Q: What does DFT (r2SCAN) give for KNaLaNbO5 (P4/nmm)?
A: The per-axis rms displacement of K atoms from equilibrium at 298 K is 0.165 Å, the per-axis rms displacement of Na atoms from equilibrium at 298 K is 0.096 Å, the per-axis rms displacement of La atoms from equilibrium at 298 K is 0.075 Å, the per-axis rms displacement of Nb atoms from equilibrium at 298 K is 0.070 Å and the per-axis rms displacement of O atoms from equilibrium at 298 K is 0.101 Å.

Task: estimate the DFT (r2SCAN) result for ordered Mg0.25Zn0.75S (I-42m).
Answer: per-axis rms displacement of Mg atoms from equilibrium at 298 K 0.105 Å, per-axis rms displacement of Zn atoms from equilibrium at 298 K 0.104 Å and per-axis rms displacement of S atoms from equilibrium at 298 K 0.093 Å

Task: estimate the DFT (r2SCAN) result for calcium palladium niobium oxide (Ca2PdNbO6) (P21/m).
Answer: per-axis rms displacement of Ca atoms from equilibrium at 298 K 0.085 Å, per-axis rms displacement of Pd atoms from equilibrium at 298 K 0.060 Å, per-axis rms displacement of Nb atoms from equilibrium at 298 K 0.061 Å and per-axis rms displacement of O atoms from equilibrium at 298 K 0.084 Å

Q: What does DFT (r2SCAN) give for Sr2Pd2In intermetallic (C2/c)?
A: The per-axis rms displacement of Sr atoms from equilibrium at 298 K is 0.110 Å, the per-axis rms displacement of Pd atoms from equilibrium at 298 K is 0.111 Å and the per-axis rms displacement of In atoms from equilibrium at 298 K is 0.102 Å.

Q: What does r2SCAN+U give for nickel platinum oxide (NiPt2O6) (P-31m)?
A: The per-axis rms displacement of Ni atoms from equilibrium at 298 K is 0.069 Å, the per-axis rms displacement of Pt atoms from equilibrium at 298 K is 0.054 Å and the per-axis rms displacement of O atoms from equilibrium at 298 K is 0.074 Å.

Task: estimate the r2SCAN+U result for grattarolaite (Fe3O3(PO4)).
Answer: per-axis rms displacement of Fe atoms from equilibrium at 298 K 0.073 Å, per-axis rms displacement of P atoms from equilibrium at 298 K 0.075 Å and per-axis rms displacement of O atoms from equilibrium at 298 K 0.102 Å

Q: What does DFT (r2SCAN) give for cryolite-type Na3GaF6?
A: The per-axis rms displacement of Na atoms from equilibrium at 298 K is 0.126 Å, the per-axis rms displacement of Ga atoms from equilibrium at 298 K is 0.085 Å and the per-axis rms displacement of F atoms from equilibrium at 298 K is 0.126 Å.

Q: What does r2SCAN+rVV10 give for KSn2Cl5 (I4/mcm)?
A: The per-axis rms displacement of K atoms from equilibrium at 298 K is 0.177 Å, the per-axis rms displacement of Sn atoms from equilibrium at 298 K is 0.172 Å and the per-axis rms displacement of Cl atoms from equilibrium at 298 K is 0.161 Å.